DFT results

| compound | symmetry | system | functional | result |
|---|---|---|---|---|
| orthorhombic Sn$_3$HfO$_8$ | Immm | - | HISS | calculated smallest direct gap 4.641 eV |
| trigonal SiP | P$\bar{3}$m1 | +1% isotropic strain within the (0001) plane | r2SCAN+D3(BJ) | lowest optical phonon at the zone centre (negative if imaginary) 115.4 cm⁻¹; mean lattice thermal conductivity at 300 K 75.24 W/(m K); lattice thermal conductivity across the c axis at 300 K 110.2 W/(m K); lattice thermal conductivity along the c axis at 300 K 5.264 W/(m K); mean lattice thermal conductivity at 300 K with a single isotope of each element 77.05 W/(m K) |